First-principles data

scalar-relativistic CCSD(T) predicts that an isolated pair of neutral Al and Os atoms (lowest electronic state found, head-on collision, by centre-of-mass energy) (remark: not checked against measurements; lacks spin-orbit coupling, which matters here) has a distance of closest approach (at 30 eV) of 1.298 Å and a distance of closest approach (at 100 eV) of 1.027 Å.